DFT results

[HISS] Pd2Te2SeS in P3m1, sheet, 3 layers: calculated band gap = 0.00 eV
[HISS] Mn₂Fe₂Co (112̄0) in R3m, film 3.6 angstroms in thickness: calculated band gap = 0.00 eV
[PBEsol] HfTiAu₁₀Zn₈ in I4/mmm: calculated band gap = 0.00 eV
[r²SCAN+D3(BJ)+SOC] Ti4TaRu in C2/m, (010) surface, 4.5 Å film: calculated band gap = 0.00 eV
[HSE12] Hg₂MgO₃ in Cmc2₁: calculated band gap = 1.26 eV
[r²SCAN-L] SrRh₂SiGe (110) in P4/nmm, film 8.5 angstroms in thickness: calculated band gap = 0.00 eV
[HSE12] SrCuInSe₃ (010) in P2₁/m, film 8.1 angstroms in thickness: calculated band gap = 2.57 eV
[HISS] SrTiSn3 in P63/mmc, (11-20) surface, 13.8 Å film: calculated band gap = 0.00 eV
[HSE06] RuIn₃ (100) in P4₂/mnm, film 17.5 angstroms in thickness: calculated band gap = 0.00 eV
[SG4] Nb₅Cu in P4/mmm: calculated band gap = 0.00 eV
[HSE06] Y₂Pd₂Ga (101) in P4/mbm, film 11.5 angstroms in thickness: calculated band gap = 0.00 eV
[r²SCAN+SOC] ScRu₂Ga₂ (100) in P4/mbm, film 3.5 angstroms in thickness: calculated band gap = 0.00 eV
[HSE06] Sc2SbTe in P4/mmm: calculated band gap = 0.00 eV
[HSEsol] pentavanadium trisilicide (101) in I4/mcm, film 8.4 angstroms in thickness: calculated band gap = 0.00 eV [expt.: bulk V5Si3 (I4/mcm): band gap = 0 eV (metallic, no gap)]
[HSE06] K2Li2HfSe4 in C2/m: calculated band gap = 1.89 eV
[r²SCANh] PbZrO3 in Amm2: calculated band gap = 3.77 eV